DFT results

According to r2SCAN, half-Heusler PdSnTi has a density of 7.71 g/cm³, an energy above competing phases of -105 meV/atom and a cohesive energy of 4.63 eV/atom.

According to r2SCAN, DyInMg (space group P$\bar{6}$2m) has a density of 6.64 g/cm³, an energy above competing phases of -82 meV/atom and a states at Fermi level of 0.13 per eV per atom.

According to r2SCAN, NbSe4 (space group P4/mcc) has a density of 5.95 g/cm³, an energy above competing phases of 49 meV/atom, a cohesive energy of 3.91 eV/atom and a states at Fermi level of 0.23 per eV per atom.

At the r2SCAN level, Cd5TeSe4 (space group I-4) shows a density of 5.56 g/cm³, an energy above competing phases of 6 meV/atom and a cohesive energy of 2.49 eV/atom.

At the r2SCAN+U level, O$_{13}$P$_{3}$Ti$_{3}$ (space group P2$_{1}$/m) shows a density of 2.97 g/cm³ and an energy above competing phases of 33 meV/atom.

At the r2SCAN level, B$_{2}$GdNi$_{2}$ (space group I4/mmm) shows a density of 8.12 g/cm³, an energy above competing phases of 109 meV/atom, a cohesive energy of 5.58 eV/atom and a states at Fermi level of 0.46 per eV per atom.

At the r2SCAN+rVV10 level, ZrIrBi (space group F-43m) shows a density of 12.35 g/cm³, an energy above competing phases of -143 meV/atom and a cohesive energy of 6.15 eV/atom.

At the r2SCAN level, HfVW (space group Cmcm) shows a density of 13.38 g/cm³, an energy above competing phases of 10 meV/atom, a cohesive energy of 6.43 eV/atom and a states at Fermi level of 1.08 per eV per atom.

At the r2SCAN level, SmFe2H6 (space group R3m) (no spin) shows a density of 6.79 g/cm³ and a states at Fermi level of 1.041 per eV per atom.

At the r2SCAN level, C$_{2}$NbTa$_{2}$ (space group C2/c) shows a density of 12.27 g/cm³, an energy above competing phases of 52 meV/atom, a cohesive energy of 8.17 eV/atom and a states at Fermi level of 0.33 per eV per atom.

At the r2SCAN+U+rVV10 level, Ba2La4CuPtO10 (space group Cmmm) shows a density of 7.52 g/cm³ and an energy above competing phases of 0 meV/atom.

At the r2SCAN level, Tc$_{2}$WZr (space group Fm$\bar{3}$m) shows a density of 12.10 g/cm³, an energy above competing phases of -39 meV/atom, a cohesive energy of 6.85 eV/atom and a states at Fermi level of 0.28 per eV per atom.

At the OFR2 level, Ti3Pd (space group Pm-3n) shows a density of 6.59 g/cm³ and a states at Fermi level of 1.32 per eV per atom.

According to r2SCAN, Mg$_{4}$SeTe$_{3}$ (space group P$\bar{4}$m2) has a density of 3.65 g/cm³, an energy above competing phases of 15 meV/atom and a cohesive energy of 3.17 eV/atom.

At the r2SCAN level, AsCuSe (space group Pbcn) shows a density of 5.62 g/cm³, an energy above competing phases of -30 meV/atom and a cohesive energy of 3.27 eV/atom. As measured, it has a density of 5.5 g/cm³ (single crystal, measured density).

According to r2SCAN, La$_{2}$Mn$_{2}$O$_{3}$Se$_{2}$ (space group I4/mmm) has a density of 6.09 g/cm³, an energy above competing phases of -5 meV/atom and a cohesive energy of 5.64 eV/atom.

According to r2SCAN, Co$_{2}$GaGe (space group Fm$\bar{3}$m) has a density of 9.17 g/cm³, an energy above competing phases of 87 meV/atom, a cohesive energy of 4.10 eV/atom and a states at Fermi level of 0.31 per eV per atom.

At the r2SCAN+rVV10 level, RbScTe$_{2}$ (space group R$\bar{3}$m) shows a density of 4.76 g/cm³, an energy above competing phases of -58 meV/atom and a cohesive energy of 3.99 eV/atom.

At the r2SCAN level, MoZn$_{3}$ (space group Pm$\bar{3}$m) shows a density of 8.66 g/cm³, an energy above competing phases of -42 meV/atom, a cohesive energy of 2.59 eV/atom and a states at Fermi level of 0.21 per eV per atom.

At the r2SCAN level, BHf$_{20}$Si$_{12}$ (space group P2/m) shows a density of 11.01 g/cm³, an energy above competing phases of 41 meV/atom, a cohesive energy of 6.54 eV/atom and a states at Fermi level of 0.41 per eV per atom.

According to r2SCAN, As$_{2}$LuNi$_{4}$ (space group P4$_{2}$/mnm) has a density of 9.81 g/cm³, an energy above competing phases of -6 meV/atom, a cohesive energy of 4.72 eV/atom and a states at Fermi level of 0.64 per eV per atom.

According to r2SCAN+U, MgV4O8 (space group Imm2) has a density of 4.06 g/cm³ and an energy above competing phases of 83 meV/atom.

According to PBEsol, L21 GeNi$_{2}$Zn has a density of 9.05 g/cm³, an energy above competing phases of 43 meV/atom and a states at Fermi level of 0.47 per eV per atom.

At the r2SCAN level, AsK$_{2}$S$_{3}$ (space group C2/m) shows a density of 2.23 g/cm³, an energy above competing phases of 23 meV/atom and a cohesive energy of 3.18 eV/atom.